Calculated properties

At the HSE06 hybrid DFT level, Zr<sub>6</sub>RuO (P-1) shows an electronic density of states near the Fermi level (within about 0.2 eV) of 0.373 states/eV per atom.
According to WC, CdIn<sub>2</sub>O<sub>4</sub> (P-42m) has a ΔH<sub>f</sub> of -1.2 eV atom⁻¹.
According to rev-vdW-DF2, Te2I (C2/m) (+6.75% shear strain between [001] and [010]) (remark: doubtful: the gap is so narrow that the bands may be crossed or inverted) has a calculated min. direct gap of 0.488 eV.
According to BEEF-vdW, SrMoS3 (Pm-3m) (at 3 GPa) has a calculated E<sub>gap</sub> of 0.0 eV.